Calculated properties

We ran LAK + Boltzmann transport with a constant mean free path on Al2Y [Fd-3m] (r2SCAN structure) (remark: the same calculation in r2SCAN missed its lab check) and found that its normal Hall coefficient at 295 K (low field, negative for n-type conduction) is 3.03 ×10⁻¹⁰ m³/C. When a Ti atom (in C9H21O3Ti; bonded to 3 O, and to 2 O of the surface) of the adsorbed product of the step O-H* + Ti(OiPr)4 → O-Ti(OiPr)3* + iPrOH on OH-terminated anatase TiO<sub>2</sub>(001) (4.7 terminal OH nm⁻²) (adsorbed at an areal density of 0.78/nm²) is calculated with r2SCAN on r2SCAN+rVV10 geometries (remark: the real surface's full reconstruction is left out; the product may have lower forms), the Bader charge on Ti in the ground state is 2.26 e, the q<sub>Bader</sub>(Ti) with the core hole (hole charge included) is 2.06 e and the change in adsorbate Bader electron population from the ground state to the core-hole state (overestimates electron transfer) is 0.33. We ran PBEsol (partly with r2SCAN force constants) + T-matrix and Boltzmann transport on Hf<sub>In</sub> in bixbyite indium oxide [Ia-3] (1 × 10²⁰ cm⁻³ defects in the +1 charge state on C2 indium sites, excluding phonon scattering by free carriers) (remark: the same calculation in r2SCAN missed its lab check on dopants that give free carriers) and found that its average mass-only phonon-defect scattering rate at 0.5 THz is 0.0054 ns⁻¹, its average mass-only phonon-defect scattering rate at 1 THz is 0.095 ns⁻¹, its average mass-only phonon-defect scattering rate at 1.5 THz is 0.59 ns⁻¹, its average mass-only phonon-defect scattering rate at 2 THz is 2.8 ns⁻¹, its average mass-only phonon-defect scattering rate at 3 THz is 19 ns⁻¹ and its average mass-only phonon-defect scattering rate at 4 THz is 21 ns⁻¹. We ran HSE06 ΔSCF on r2SCAN geometries on an O atom (neighbours Ga at 1.87 Å (which has 5 O), Zn at 1.97 Å (4 O), In at 2.11 Å (6 O); 3.07 Å from the defect) at an O vacancy (charge 0; the missing O was bonded to 1 In, 1 Ga and 1 Zn; nearest metals In at 1.4 Å, Zn at 1.9 Å, Zn at 2.7 Å, Ga at 3.1 Å and In at 3.4 Å) in amorphous 4:2:3 indium-gallium-zinc oxide (remark: not checked against measurements; a learned potential made the glass) and found that its O 1s core-level shift (CLS) from the mean O binding energy in the pristine film is -0.98 eV. When the reaction (EtCp)* → cyclo[C(CHCH3)CHCHCHCH]* + H* on Al/Ir-terminated IrAl(110) is calculated with harmonic transition-state theory on optB88-vdW//rev-vdW-DF2 (remark: the same calculation in rev-vdW-DF2 missed its lab check on barriers), the log10 of the rate constant of the forward reaction in s⁻¹ at 200 °C is 10.6, the log10 of the rate constant of the forward reaction in s⁻¹ at 300 °C is 11.0, the log10 of the rate constant of the forward reaction in s⁻¹ at 400 °C is 11.2 and the log10 of the reverse rate coefficient in s⁻¹ per surface site at 300 °C, for unit coverages of the reacting species is 7.1. When MoO2Cl2 adsorbed on a full inhibitor layer of phenol (bound by phenol + OH* → C6H5O* + H2O; 3.6 per nm²) on OH-terminated amorphous Al<sub>2</sub>O<sub>3</sub> (7.2 OH nm⁻²) (A = 1.11 nm², P = 10 Pa) is calculated with transition-state theory on HSE06-D3(BJ)//r2SCAN+rVV10 (remark: not checked against measurements; one patch of a glass that a learned potential made; the slab has a lower form; with estimated vibrations), the log10 θ<sub>eq</sub> of the intact molecule at 400 °C, neglecting reactions is -8.1. We ran harmonic transition-state theory on r2SCAN+rVV10//rev-vdW-DF2 on the reaction cyclo[C(CCH)CHCHCHCHCH]* → cyclo[C(CCH)CCHCHCHCH]* + H* on Mo(110) precovered with 10.7 O per nm² (slab area 1.12 × 10⁻¹⁴ cm² per cell) (remark: the same calculation in rev-vdW-DF2 missed its lab check on clean surfaces' barriers; the layer rearranges into a higher form than its reference, and a lower one may exist; the layer rearranges into a lower form than its reference; the layer has a lower arrangement that the search missed) and found that its log10 of the reverse rate coefficient in s⁻¹ per surface site at 300 °C, for unit coverages of the reacting species is 3.2. We ran r2SCAN+rVV10 on CH<sub>4</sub>/Ge(100)-(2×1) with OH and H on opposite ends of each dimer and every OH on the same side of the row (intact molecule, surface coverage 0.78 nm^-2) and found that its Bader charge on the adsorbate (net, positive for electron loss) is 0.00 e and its vacuum level shift ΔE<sub>vac</sub> due to adsorption is -0.07 eV. When the reaction Ru(Me-amd)2(CO)2* → Ru(Me-amd)(CO)2* + Me-amd* on Ru(0001) (Me-amd: N,N'-dimethylacetamidinate) is calculated with optB88-vdW//rev-vdW-DF2 (remark: this method puts whole depositions too far uphill), the surface reaction energy ΔE, each adsorbate in its own cell is -1.69 eV. We ran scalar-relativistic r2SCAN on the neon–lead neutral-atom pair in isolation (pair potential normalized to the Coulomb repulsion of the bare nuclei, lowest electronic state obtained) (remark: not checked against measurements; lacks spin-orbit coupling, which matters here) and found that its screening function at r = 0.9 Å is 0.0128, its screening function at r = 1 Å is 0.00924, its screening function at r = 1.1 Å is 0.00650, its screening function at r = 1.2 Å is 0.00453, its screening function at r = 1.3 Å is 0.00315 and its screening function at r = 1.4 Å is 0.00219. When layer of I adatoms on the (111) surface of NiSi with mixed Ni-Si termination (slab area 1.16 × 10⁻¹⁴ cm² per cell) is calculated with rev-vdW-DF2 (remark: not checked against measurements), the E<sub>form</sub> per adsorbate (mean, 0.9 nm⁻², I2(g) reference) is -1.68 eV, the E<sub>form</sub> per adsorbate (mean, 1.7 nm⁻², I2(g) reference) is -1.69 eV, the E<sub>form</sub> per adsorbate (mean, 2.6 nm⁻², I2(g) reference) is -1.70 eV, the E<sub>form</sub> per adsorbate (mean, 3.5 nm⁻², I2(g) reference) is -1.55 eV, the E<sub>form</sub> per adsorbate (mean, 4.3 nm⁻², I2(g) reference) is -1.48 eV and the E<sub>form</sub> per adsorbate (mean, 5.2 nm⁻², I2(g) reference) is -1.41 eV. When cleavage of hydrogen from surface-bound SiH<sub>3</sub>N(CH<sub>3</sub>)<sub>2</sub>, with SiH<sub>2</sub>N(CH<sub>3</sub>)<sub>2</sub> and H both staying adsorbed, on TaSi<sub>2</sub>(10-12) terminated by silicon is calculated with harmonic transition-state theory on rev-vdW-DF2 (remark: this method missed its lab check on barriers), the log10 of the rate constant of the forward reaction in s⁻¹ at 200 °C is 12.6, the log10 of the rate constant of the forward reaction in s⁻¹ at 300 °C is 12.8, the log10 of the rate constant of the forward reaction in s⁻¹ at 400 °C is 12.9, the log10 of the reverse rate coefficient in s⁻¹ per surface site at 300 °C, for unit coverages of the reacting species is 8.4 and the reactive sticking coefficient at 300 °C (log10) is 0.0. We ran optB88-vdW//rev-vdW-DF2 on the splitting of CHOH* into CH* and OH* on the Mo<sub>3</sub>Si(110) surface with silicon as the outermost layer (remark: the same calculation in rev-vdW-DF2 missed its lab check) and found that its activation energy from the adsorbed reactant is 0.38 eV. When the gas-phase oxidative addition WCp2 + CH4 → WH(CH3)Cp2 is calculated with transition-state theory with Eckart tunneling on r2SCAN-D4//ωB97X-D3(BJ) (remark: the same calculation in ωB97M-V missed its lab check on rates; needs a change of spin, so may be far slower; may be far slower at low pressure; a path in another spin may be far faster; strong spin-orbit coupling is left out), the log10 k (k in cm³ molecule⁻¹ s⁻¹, 100 °C, triplet path, high-pressure limit) is -34.5, the log10 k (k in cm³ molecule⁻¹ s⁻¹, 200 °C, triplet path, high-pressure limit) is -29.8, the log10 k (k in cm³ molecule⁻¹ s⁻¹, 300 °C, triplet path, high-pressure limit) is -26.7 and the log10 k (k in cm³ molecule⁻¹ s⁻¹, 400 °C, triplet path, high-pressure limit) is -24.5. When H_i point defect near the interface of a-HfO<sub>2</sub> on a-In<sub>2</sub>O<sub>3</sub> (on the a-HfO<sub>2</sub> side, 0.5 Å from interface 2, bonds: 1 O at charge +1, 2 In at charge -1) is calculated with DFT-HSE06 (remark: one site in one model; its depth differs with its charge), the M<sub>tot</sub> (spin) for charge state +1 is 0.00 μB, the minimum bond length at the H atom (H–O bond), charge state +1 is 0.997 Å and the intrinsic atomic orbital (IAO) partial charge of H in charge state +1 is 0.35 e. When the reaction [C5H7O2]* + Hf(NEtMe)4 → NEtMe* + [C5H7O2]Hf(NEtMe)3* (Hf(NEtMe)4 = tetrakis(ethylmethylamido)hafnium) at a full inhibitor layer of acetylacetone (enol) (bound by Hacac + OH* → C5H7O2* + H2O; 3.3 per nm²), less one molecule per cell, on amorphous HfO2 with 6.7 OH per nm² (1.19 nm² cell, gas at 10 Pa) is calculated with transition-state theory on ωB97M-V//r2SCAN+rVV10 (remark: not checked against measurements; crowded by its periodic images; from a constrained structure, not a true saddle; one patch of a glass that a learned potential made; other bonds change too; the product can fall back, so it assumes a further step that takes 1 s; with estimated vibrations), the log10 of the site-normalized net reaction rate in s⁻¹ at 150 °C, with competing channels neglected is -24.0, the log10 of the site-normalized net reaction rate in s⁻¹ at 250 °C, with competing channels neglected is -21.1 and the log10 of the site-normalized net reaction rate in s⁻¹ at 350 °C, with competing channels neglected is -19.8. When the reaction O-H* + MoCl5 → O-MoCl4* + HCl on OH-terminated amorphous Ta<sub>2</sub>O<sub>5</sub> (4.7 OH nm⁻²) (1.27 nm² of surface per supercell) is calculated with rev-vdW-DF2//r2SCAN+rVV10 (remark: not checked against measurements; one patch of a glass that a learned potential made; other bonds change too; the slab has a lower form), the reaction energy from the separated reactants to the adsorbed products is -2.01 eV, the ΔE<sub>rxn</sub> (separated reactants → separated products) is -1.79 eV and the desorption energy of the gaseous by-product is 0.22 eV. When the reaction Al(CH3CH(CH2)CH3)2(CH3CH(CH3)O)* → Al(CH3CH(CH2)CH3)2* + CH3CH(CH3)O* on Al-terminated γ-TiAl(110) is calculated with optB88-vdW//rev-vdW-DF2 (remark: this method puts whole depositions too far uphill), the surface reaction energy ΔE, each adsorbate in its own cell is 0.24 eV. When the gas-phase dissociative electron attachment e⁻ + Mo(NtBu)Br2 → Mo(NtBu)Br⁻ + Br is calculated with PBE0-D3(BJ)//ωB97X-D3(BJ) (remark: not checked against measurements), the thermodynamic energy threshold E<sub>thr</sub> at 0 K is 2.59 eV. We ran DFT-HSE06 on Pd<sub>3</sub>S [Cmcm] (crystal structure from r²SCAN, cell edges b, c, a in order of increasing length) and found that its (ρ₀λ)_a, constant mean free path is 18.8 ×10⁻¹⁶ Ω m², its resistivity–mean free path product for transport along b, constant-λ approximation is 43.9 ×10⁻¹⁶ Ω m², its (ρ₀λ)_c, constant mean free path is 39.2 ×10⁻¹⁶ Ω m² and its ρλ (constant λ, from direction-averaged σ) is 29.6 ×10⁻¹⁶ Ω m². We ran DFT-r2SCAN on zinc blende Al0.75Sc0.25N with Be on 4.17% of the cation sites and O on 4.17% of the anion sites (stress-free, one quasi-random Al34Sc12Be2N46O2 cell) (remark: not checked against measurements) and found that its ΔE vs. wurtzite (B4) is 100.5 meV per formula unit. We ran r2SCAN+rVV10 on the reaction Si-N + H2 → Si-H + H-N of one molecule with one Si-N bond in amorphous SiCN:H with a hydrogen content of 39 at.% (simulation cell Si<sub>36</sub>N<sub>22</sub>C<sub>28</sub>H<sub>54</sub>) (at one 1.75 Å bond picked for a low transition state, with the attacked Si bonded to 2 N and 2 C, and the leaving N to 1 H and 2 Si at angles of 108° and 115° to the bond, in the product) (remark: the glass is a bond-switching model; the attacked bond doesn't fully break) and found that its Bader atomic charge Q of the attacked silicon centre is 2.85 e, its Bader charge q(N) of the leaving atom is -1.72 e, its net Bader charge on the reacting molecule's attacking H is -0.69 e and its transferred-H Bader charge is 0.43 e. We ran r2SCAN + Landauer transport on boron incorporated interstitially at the boundary between (011) twins in the C54 phase of TiSi<sub>2</sub> (solute loading 0.88 atoms nm⁻², a the shortest axis, c the longest) (remark: this method missed its lab check on pure metals' clean boundaries; may not be converged) and found that its solute-induced increase in specific grain boundary resistance is 0.167 fΩ m², its ASR (area-specific resistance) is 0.993 fΩ m², its mean electron reflection probability is 37.8 % and its Landauer conductance per unit cross-sectional area is 0.3805 ×10¹⁵ S/m². We ran r2SCAN+rVV10 on CH<sub>4</sub> on low-cristobalite SiO<sub>2</sub>(101) with OSiMe3 and OH densities of 2.4 and 2.4 per nm², respectively (intact molecule, surface coverage 0.61 nm^-2) (remark: one of several forms of this termination) and found that its deformation energy of the surface is 0.00 eV, its E(adsorbate in adsorbed geometry) − E(relaxed free adsorbate) is 0.00 eV, its interaction energy between the deformed adsorbate and the deformed surface is -0.22 eV, its nonlocal dispersion contribution to the adsorption energy is -0.15 eV, its change in zero-point energy upon adsorption is 0.04 eV and its maximum harmonic frequency of the adsorbate is 3148 cm⁻¹.